First-principles data

Q: What does r2SCAN with semicore states give for an O atom (bonded to 2 In and 2 Ga at 1.98 to 2.19 Å) in amorphous In-Ga oxide (In:Ga = 2:1) (defect-free, quenched sample 4) (remark: such values missed their lab check; a learned potential made the glass)?
A: The quadrupole coupling C_Q of ¹⁷O is 1.72 MHz.

Task: estimate the r2SCAN with semicore states result for an O atom (bonded to 4 Zn at 1.93 to 2.05 Å) in amorphous In-Zn oxide (In:Zn = 1:5) (defect-free, quenched sample 3) (remark: such values missed their lab check; a learned potential made the glass).
Answer: quadrupole coupling C_Q of ¹⁷O -0.86 MHz

Task: estimate the DFT-r2SCAN result for an O atom (bonded to 1 In and 2 Ga; 2.52 Å from the defect) (the higher in coupling of 2 such) at an O vacancy holding one H (charge -1; as H on metal; the missing O was bonded to 1 In and 2 Ga; nearest metals Ga at 1.8 Å, Ga at 2.0 Å, In at 2.5 Å, Zn at 3.3 Å and Ga at 3.4 Å) in amorphous 1:4:1 indium-gallium-zinc oxide (remark: such values missed their lab check; a learned potential made the glass; it may ionize in a larger cell; metals trap two of the electrons, and in HSE06 such forms are almost never as stable as charge +1).
Answer: quadrupole coupling C_Q of ¹⁷O 4.93 MHz and field-gradient asymmetry η 0.30

Q: What does DFT-r2SCAN give for an O atom (bonded to 2 In and 1 Ga; 3.78 Å from the defect) at an O vacancy (charge +2; the missing O was bonded to 3 In and 1 Ga; nearest metals In at 2.3 Å, Ga at 2.4 Å, In at 2.6 Å, In at 2.8 Å and In at 3.8 Å) in amorphous In-Ga oxide (In:Ga = 1:1) (remark: such values missed their lab check; a learned potential made the glass)?
A: The quadrupole coupling C_Q of ¹⁷O is 5.26 MHz and the field-gradient asymmetry η is 0.04.

Q: What does LAK on r2SCAN geometries give for an O atom (bonded to 3 Ga at 1.78 to 2.03 Å) in In-Ga-O in the amorphous phase (In:Ga at. ratio 1:5) (quenched, defect-free, sample ID 3) (remark: such values missed their lab check; a learned potential made the glass)?
A: The quadrupole coupling C_Q of ¹⁷O is 4.49 MHz.

Q: What does r2SCAN with semicore states give for an O atom (bonded to 1 Ga and 2 Zn at 1.87 to 1.96 Å) in amorphous 1:3:6 indium-gallium-zinc oxide (quenched, defect-free, sample ID 7) (remark: such values missed their lab check; a learned potential made the glass)?
A: The quadrupole coupling C_Q of ¹⁷O is 4.94 MHz.

Task: estimate the DFT-r2SCAN result for an O atom (bonded to 2 In, 1 Ga and 1 Zn; 3.31 Å from the defect) at an O vacancy (charge +2; the missing O was bonded to 2 In, 1 Ga and 1 Zn; nearest metals Ga at 1.6 Å, Zn at 2.1 Å, In at 2.6 Å, In at 2.8 Å and Zn at 3.4 Å) in amorphous 2:1:2 indium-gallium-zinc oxide (remark: such values missed their lab check; a learned potential made the glass).
Answer: quadrupole coupling C_Q of ¹⁷O -3.49 MHz and field-gradient asymmetry η 0.53

Q: What does r2SCAN with semicore states give for an O atom (bonded to 3 In at 2.08 to 2.13 Å) in In-Zn-O in the amorphous phase (In:Zn at. ratio 2:1) (quenched, defect-free, sample ID 8) (remark: such values missed their lab check; a learned potential made the glass)?
A: The quadrupole coupling C_Q of ¹⁷O is 3.50 MHz.

Task: estimate the LAK on r2SCAN geometries result for an O atom (bonded to 4 In at 2.13 to 2.42 Å) in In-Ga-O in the amorphous phase (In:Ga at. ratio 3:1) (quenched, defect-free, sample ID 7) (remark: such values missed their lab check; a learned potential made the glass).
Answer: quadrupole coupling C_Q of ¹⁷O 2.23 MHz

Q: What does HSE06 on r2SCAN geometries give for an O atom (bonded to 4 Zn; 3.87 Å from the defect) at interstitial H (charge +1; as a hydroxyl; nearest metals Zn at 2.5 Å, Ga at 2.5 Å, Zn at 2.5 Å, Zn at 2.6 Å and Zn at 2.7 Å) in Ga-Zn-O in the amorphous phase (Ga:Zn at. ratio 1:5) (remark: such values missed their lab check; a learned potential made the glass)?
A: The quadrupole coupling C_Q of ¹⁷O is -2.04 MHz.

Q: What does DFT-r2SCAN give for an O atom (bonded to 2 In, 1 Ga and 1 Zn; 3.18 Å from the defect) at interstitial H (charge -1; as H on metal; nearest metals In at 1.9 Å, In at 1.9 Å, Ga at 3.2 Å, Ga at 3.3 Å and Ga at 3.3 Å) in amorphous 3:1:1 indium-gallium-zinc oxide (remark: such values missed their lab check; a learned potential made the glass; usually not the lowest form at this charge)?
A: The quadrupole coupling C_Q of ¹⁷O is 2.61 MHz and the field-gradient asymmetry η is 0.60.

Task: estimate the r2SCAN with semicore states result for an O atom (bonded to 2 In and 2 Zn at 1.96 to 2.15 Å) in In-Zn-O in the amorphous phase (In:Zn at. ratio 1:2) (quenched, defect-free, sample ID 4) (remark: such values missed their lab check; a learned potential made the glass).
Answer: quadrupole coupling C_Q of ¹⁷O -2.02 MHz